DFT results

DFT-r2SCAN gives La2CoPdGe2N2 (P-4m2) a density of states within about 0.4 eV of the Fermi level of 0.354 states/eV per atom and an energy of mixing from LaPdGeN and LaCoGeN in the P4/nmm structure of 18.38 meV/atom.